Simulation summary

According to r²SCAN, an O vacancy with added 2 H near the interface of amorphous SiO2 on amorphous InGaZnO4 (model 2) (5.7 angstroms inside the SiO2 (amorphous) from interface 2) (remark: one site in one model; includes a wider rearrangement of the stack; not checked against measurements) has a binding energy (positive if bound) relative to 2 separate atoms of interstitial H 5.0 Å into the amorphous SiO2, Fermi level at the CBM of amorphous InGaZnO4 of 0.36 eV.